Calculated properties

Formula, Space group, System, Method, Remark, Result
GeP4SiZn2, I-4, "vacant Zn site (Va_Zn), site 2c at 0 0.5 0.25", r2SCAN with HSE06 band edges, further charges may be stable, transition level ε(2+/2-) measured from the VBM 0.44 eV; transition level ε(2+/2-) measured down from the CBM 1.45 eV
AlCuSSe, I212121, Mg-on-Cu substitution (Mg_Cu), r2SCAN with HSE06 band edges, -, transition level ε(+/-) measured from the VBM 2.47 eV; transition level ε(+/-) measured down from the CBM 0.15 eV